Calculated properties

When an O atom (bonded to 3 In and 1 Ga; 3.03 Å from the defect) at an O vacancy (charge 0; the missing O was bonded to 4 In; nearest metals In at 2.0 Å, In at 2.1 Å, In at 2.5 Å, In at 2.5 Å and Ga at 3.5 Å) in amorphous InGaZnO4 of low density (5.53 g/cm³) is calculated with r2SCAN meta-GGA (remark: not checked against measurements; a learned potential made the glass; with the core hole its sign may differ), the O 1s binding energy shift in the initial-state approximation, relative to the O mean in the pristine film is -0.12 eV and the initial-state O 1s core-level shift (CLS) from the same atom's binding energy in the pristine structure is 0.04 eV.